Simulation summary

crystal, symmetry, case, method, remark, result, measured
In6WO12, R-3, -1.2% uniaxial strain along [0001], PBEsol, without LO-TO splitting, highest zone-center phonon frequency 809 cm⁻¹, -
wurtzite GaSb, -, -, PET-OMAD-S (machine-learned potential), -, transverse speed of sound in a polycrystal 2.175 km/s; elastic Debye temperature 235.8 K, "GaSb (F-43m): transverse speed of sound 2.52 km/s, Debye temperature 265 K"
Y₃Ru₂In, P4/mmm, -, BEEF-vdW, -, bulk modulus 82 GPa, -
Mg₇ZnGe₄, P4̄3m, -, WC, doubtful: the cell and its end members may not have kept one structure, energy of mixing from Mg2Ge and Zn2Ge in the Fm-3m structure 9.136 meV/atom, -